Computed values

[DFT-HSE06] an O vacancy with added H near the interface of amorphous SiO2 on amorphous InGaZnO4, 2.2 Å into the amorphous InGaZnO4 from interface 2 (remark: one site in one model; shallow levels aren't counted; the passivant doesn't stay bonded at the defect; includes a wider rearrangement of the stack): stable charge state q for any EF in the a-InGaZnO4 gap = 3 e